crystal & space group & system & functional & remark & E_ads(H) − E_ads(N) (r2SCAN) [eV] \\
\hline
orthorhombic In10Nb3Hf & #38 & slab: large & r2SCAN meta-GGA & +1.05 eV on another face & 0.72 \\